Simulation summary

Ti2ZrCN2 [I4mm], (110) surface, 4.4 Å film by r2SCAN => near-Fermi-level density of states (DOS, window half-width ≈ 0.2 eV) 0.463 states/eV per atom
InAlSb2 [R3m], (11-20) surface, 9.1 Å film by PBE => electron affinity 3.89 eV
orthorhombic ordered In0.5Ga0.5Sb [Pmn2_1], (100) surface, 8.9 Å thick layer by r2SCAN+D3(BJ)-ATM => valence band maximum below the vacuum level 4.77 eV
bct Sn [I4/mmm], (100) surface, 11.9 Å film by PBE (remark: doubtful: it includes the strain energy of another functional's geometry) => surface energy 0.43 J/m^2 [measured: Sn (I41/amd): mean surface energy = 0.685 J/m² (solid-vapour, at the melting point)]
Mo2Te3S [Cm] by r2SCAN+rVV10 => lattice parameter along the a axis 28.59 Å, lattice parameter b 3.443 Å, c-axis lattice parameter 5.954 Å, lattice parameter β (conventional cell) 101.3 degrees
rutile MgF2 [P42/mnm], (001) surface, 10.8 Å film by TPSS => electron affinity 1.55 eV
Ga2AlAs2Sb [Imm2], (100) surface, 8.4 Å film by PBE => average distance from each atom to its closest neighbor 2.514 Å, film thickness measured between the outermost atomic centers 6.910 Å, shortest interatomic distance d_min 2.453 Å
TiO2-II [Pbcn], (100) surface, 9.1 Å film by PBE => valence band maximum below the vacuum level 7.77 eV [measured: TiO2 (anatase, I41/amd): ionisation energy = 7.3 eV (valence band maximum relative to vacuum)]
ordered W0.5Mo0.5Te1.5S0.5, atomically thin sheet by PBE (remark: doubtful) => near-Fermi-level density of states (DOS, window half-width ≈ 0.4 eV) 0.260 states/eV per atom
zinc-blende CdSe, (110) surface, 11.0 Å thick layer by HSE06@PBE => calculated band gap 1.91 eV [measured: bulk CdSe (zincblende, F-43m): band gap = 1.7 eV (300 K)]
trigonal MoP [P3m1], neutral boron in an interstitial position, calculated in a cell of 36 atoms by PBE => largest displacement of a host atom 0.129 Å
tetragonal ordered NaMnP0.5As0.5 [P4mm], oxygen on the phosphorus site, substitution level 1/4 by LDA => near-Fermi-level density of states (DOS, window half-width ≈ 0.4 eV) 0.571 states/eV per atom, degree of spin polarisation around EF -9.36 %, net spin magnetisation per cell 14.73 μB, max. atomic spin moment ms 2.328 μB
orthorhombic ordered In0.5Ga0.5P0.5Sb0.5 [Pmm2], neutral gallium vacancy, pure-element reservoirs, 32-atom supercell by revPBE+D3(BJ) (remark: doubtful: it includes the strain energy of another functional's geometry) => formation energy 2.15 eV
β-Sn3N4 [P6_3/m], (0001) surface, 8.7 Å thick layer by SCAN (remark: doubtful: so small a gap may close between the k-points) => calculated band gap 0.08 eV [measured: bulk Sn3N4 (γ, spinel, Fd-3m): band gap = 1.55 eV]
rhombohedral Hf2Ti2C3N [R3m], neutral carbon on the nitrogen site, calculated in a cell of 32 atoms by PBEsol => near-Fermi-level density of states (DOS, window half-width ≈ 0.4 eV) 0.183 states/eV per atom
MgZr [R-3m] by PBEsol => formation energy per atom 0.06 eV per atom